When KAu5 (P6/mmm) is calculated with r²SCAN+rVV10, the calculated density is 13.52 g/cc, the signed distance to the hull of all other phases (positive above) is -31 meV/atom, the energy of cohesion is 3.54 eV per atom and the N(E_F) is 0.22 per eV per atom.
We ran vdW-DF3-opt2 on ScOCl (R-3m) and found that its calculated density is 3.30 g/cc and its signed distance to the hull of all other phases (positive above) is -54 meV/atom.